DFT results

1. La1 O11 Sr2 Ta3 [No. 71]: HSE06 hybrid DFT formation energy -3.21 eV/atom
2. CrB-type YGe: r2SCAN meta-GGA formation energy -0.98 eV/atom
3. BaCdAsF [P4/nmm]: HSE06 hybrid DFT formation energy -2.00 eV/atom
4. cubic perchlorate of potash: r2SCAN+rVV10 formation energy -0.73 eV/atom [observed: KClO4 (Pnma): formation enthalpy -430.1 kJ/mol, or -0.7429 eV/atom (298 K)]